Crystal  System  Method  Remark  Result
w-GaN with a 180° domain wall on (21-30)  IDB*, kink density 1 per 2.5 cells, wall displacement via kink migration, εxx = εyy = +2% with z along the polar axis  r²SCAN+rVV10  not checked against measurements; small changes of the gap are unreliable  calculated energy gap (of a single domain, on the supercell's k-mesh) 2.12 eV; calculated energy gap (with the walls, on the supercell's k-mesh) 2.09 eV; ΔE_VBM relative to a single domain 0.04 eV; conduction band minimum relative to that of a single domain 0.02 eV
Lu-substituted wurtzite Al0.67Sc0.33N (8.33% cation-site substitution)  zero pressure, one Al28Sc16Lu4N48 SQS  HSE06 on r²SCAN+rVV10 geometries  this method missed its lab check  calculated energy gap (counting any defect levels) 4.43 eV